Calculated properties

bare Cu(111), ordered monolayer of the carboxylic acid C7H5F9O2 (R-COOH → RCOO* + ½ H2, R = 1H,1H,2H,2H-perfluorohexyl), 3.04 molecules per nm², 1 per cell by r2SCAN+rVV10 on rev-vdW-DF2 geometries (remark: this kind of calculation missed its lab check; such changes were mostly too negative) -> work function shift ΔΦ on coating -0.02 eV
bare (0001) surface of α-Al2O3, ordered monolayer of the alcohol C12H26O (R-OH → RO* + H*, R = dodecyl, H* on a surface anion), Γ = 5.11 molecules nm⁻², 1/cell by r2SCAN+rVV10 on rev-vdW-DF2 geometries (remark: this kind of calculation missed its lab check; such changes were mostly too negative) -> work function shift ΔΦ on coating (vacuum-level step, excluding band bending) 1.43 eV